Calculated properties

According to ωB97M-V/C-PCM//B3LYP-D4, neutral aqueous hydrolysis of Ga(OH)₂(H₂O)–PH₂ (a cluster mimicking GaP) at the Ga–P bond (no further explicit waters, etchant at 1 mol/L, hydrolysis) (remark: this method missed its lab check; in ωB97M-V/SMD it lies below a neighboring minimum, so is no barrier from that side; includes the metal's uptake of water; the metal may hold too few waters) has a Gibbs free energy change ΔG on going from the separated reactants to the second TS (Ga–P scission) at 25 °C of 9.0 kJ/mol.